Calculated properties

BaPdAg2 (R-3m, no. 166) | DFT-PBEsol | elastic constant C13 17.70 GPa | elastic constant C33 75.02 GPa | elastic constant C44 8.87 GPa | Drude plasma energy (mean over directions) 4.578 eV | Drude plasma energy (in the basal plane) 5.153 eV | Drude plasma energy (along c) 3.124 eV